Computed values

crystal	system	functional	remark	result
Si–N bond cleavage in Si(OH)3-NHSi(CH3)3 (a cluster model of SiCN) by OH⁻ in aqueous solution	3 further explicit waters, etchant at 1 mol/L, associative path	PBE0-D3(BJ)/SMD//B3LYP-D4	this method missed its lab check; ωB97M-V's Si-N barriers are far below those from measured etch rates	Gibbs free energy barrier at 25 °C (largest rise from the reactants or any preceding minimum) 60.5 kJ/mol; log10 of the Eyring rate constant per bond (s⁻¹) at 25 °C and 1 M etchant 2.2
oxidation of Ge(GeH3)2(SiH3)-H (a cluster analogue of SiGe) at its Ge-H bond by ethaneperoxoic acid in aqueous media	3 further explicit waters, etchant at 1 mol/L, one-step oxidation	PBE0-D3(BJ)/SMD//B3LYP-D4	this method missed its lab check; B3LYP-D4 and ωB97M-V disagree, so the saddle may be misplaced; ωB97M-V's barriers for Ge and SiGe are far above those from measured etch rates	Gibbs free energy barrier at 25 °C (largest rise from the reactants or any preceding minimum) 92.2 kJ/mol; log10 of the Eyring rate constant per bond (s⁻¹) at 25 °C and 1 M etchant -3.4
cleavage by aqueous HF2⁻ of the Si–N bond in the hydrogen-rich nitride or polysilazane cluster model SiH3-NHSiH3	3 further explicit waters, etchant at 1 mol/L, an alternative to the lowest path found, associative path	PBE0-D3(BJ)/SMD//B3LYP-D4	this method missed its lab check; rough, as a constrained structure stands in for a saddle; ωB97M-V's Si-N barriers are far below those from measured etch rates	Gibbs free energy barrier at 25 °C (largest rise from the reactants or any preceding minimum) 53.4 kJ/mol
the aqueous cleavage of the Si-N bond of Si(OSiH3)2(NH2)-NHSiH3 (a cluster model of silicon oxynitride) by HF	3 further explicit waters, etchant at 1 mol/L, a second alternative to the lowest path found, associative path	ωB97M-V/C-PCM//B3LYP-D4	this method missed its lab check; ωB97M-V's Si-N barriers are far below those from measured etch rates	Gibbs free energy barrier at 25 °C (largest rise from the reactants or any preceding minimum) 64.5 kJ/mol